Calculated properties

Task: estimate the PBEsol result for a Pt_Ir center in Y2IrRh intermetallic [Fm-3m] (1 out of 8).
Answer: N(E) within ~0.4 eV of EF 0.406 states/eV per atom

Task: estimate the r2SCAN+D3(BJ) result for CdClI [P21/m].
Answer: formation enthalpy -1.17 eV atom⁻¹

Q: What does HSE06 give for MnIr2Al3 intermetallic [P4/mmm]?
A: The N(E) within ~0.4 eV of EF is 0.244 states/eV per atom, the DOS spin polarization near EF is -53.07 % and the maximum site-projected spin moment is 3.679 Bohr magnetons.

Task: estimate the r2SCAN result for MnPd3Zn4 intermetallic [P4/mmm].
Answer: lattice constant a 3.138 angstrom, c-axis length 11.46 angstrom, density 9.348 g/cc, mean nearest-neighbour (NN) spacing 2.629 angstrom and Mn–neighbour distance averaged over the 14 closest atoms 2.816 angstrom